DFT (LDA) run on NaTl-type lithium aluminide (remark: doubtful) finished: density of electronic states g(E) within roughly 0.4 eV on either side of the Fermi level = 0.169 states/eV per atom
DFT (PBE) run on ordered W0.5Mo0.5S2 in Cmmm finished: density of electronic states g(E) within roughly 0.4 eV on either side of the Fermi level = 0.610 states/eV per atom